{"compound": "TlHF2", "space_group": "R-3m, #166", "system": "[0001] axis strained uniaxially by -0.5%", "method": "r²SCAN", "mean lateral strain ε_lat [%]": 0.193}
{"compound": "hexagonal zinc sulphide", "system": "[11-20] axis strained uniaxially by -2.4%", "method": "r²SCAN", "mean lateral strain ε_lat [%]": 0.648}
{"compound": "silicon carbide", "space_group": "P-6m2, #187", "system": "[11-20] axis strained uniaxially by +0.5%", "method": "r2SCAN+rVV10", "mean lateral strain ε_lat [%]": -0.097}
{"compound": "SnZrS2Te2", "space_group": "P3m1, #156", "system": "[11-20] axis strained uniaxially by -1.5%", "method": "rVV10", "mean lateral strain ε_lat [%]": 0.561}
{"compound": "Al3PSb2", "space_group": "P3m1", "system": "-0.8% uniaxial strain along [0001]", "method": "r²SCAN", "mean lateral strain ε_lat [%]": 0.172}
{"compound": "tetragonal diplatinum silicide", "system": "[001] axis strained uniaxially by +2%", "method": "r²SCAN", "mean lateral strain ε_lat [%]": -0.576}
{"compound": "Zr2N2S", "space_group": "P-3m1, #164", "system": "[0001] axis strained uniaxially by -1.6%", "method": "r²SCAN", "mean lateral strain ε_lat [%]": 0.390}
{"compound": "CdI2-type nickel dioxide", "system": "[1-100] axis strained uniaxially by +0.75%", "method": "r2SCAN+D3(BJ)", "mean lateral strain ε_lat [%]": -0.219}